DFT results

r²SCAN gives a substitutional Cl impurity at the Al site in Al3Zr (space group I4/mmm) (Al(4d) site in the D0_23 phase) (remark: not checked against measurements) a ΔEf relative to the most stable Cl site (Al-rich limit set by E_f = 0 for a native defect) of 2.26 eV, a ΔEf relative to the most stable Cl site (Zr-rich limit set by E_f = 0 for a native defect) of 0.13 eV and a formation energy above that of the most favorable Cl site, for chemical potentials at the middle of their allowed range of 0.39 eV.
RPBE gives Cl at an interstitial site in Rh (space group Fm-3m) (remark: not checked against measurements) a formation energy above that of the most favorable Cl site of 2.26 eV.
GGA-PBEsol predicts that Cl at an interstitial site in Cu2Al3 (space group P-3m1) (remark: not checked against measurements) has a ΔEf relative to the most stable Cl site (Cu-rich limit set by E_f = 0 for a native defect) of 0.69 eV, a ΔEf relative to the most stable Cl site (Al-rich limit set by E_f = 0 for a native defect) of 1.05 eV and a formation energy above that of the most favorable Cl site, for chemical potentials at the middle of their allowed range of 0.85 eV.
GGA-PBEsol gives Cl at an interstitial site in MoSi2 (space group I4/mmm) (remark: not checked against measurements; may not be converged with the cell's size) a ΔEf relative to the most stable Cl site (Mo-rich limit set by E_f = 0 for a native defect) of 5.99 eV, a ΔEf relative to the most stable Cl site (Si-rich limit set by E_f = 0 for a native defect) of 5.48 eV and a formation energy above that of the most favorable Cl site, for chemical potentials at the middle of their allowed range of 4.55 eV.
RPBE gives off-center Cl on Al's site in Al5Mo (space group R-3c) (the 18e Al site) (remark: not checked against measurements) a ΔEf relative to the most stable Cl site (Al-rich limit set by E_f = 0 for a native defect) of 1.01 eV, a ΔEf relative to the most stable Cl site (Mo-rich limit set by E_f = 0 for a native defect) of 0.00 eV and a formation energy above that of the most favorable Cl site, for chemical potentials at the middle of their allowed range of 0.00 eV.
GGA-PBEsol predicts that off-center substitutional Cl at the Zr site in Zr4Al3 (space group P6/mmm) (crystallographic position 2d, occupied by Zr in the ideal crystal) (remark: not checked against measurements) has a ΔEf relative to the most stable Cl site (Zr-rich limit set by E_f = 0 for a native defect) of 2.34 eV, a ΔEf relative to the most stable Cl site (Al-rich limit set by E_f = 0 for a native defect) of 0.58 eV and a formation energy above that of the most favorable Cl site, for chemical potentials at the middle of their allowed range of 0.95 eV.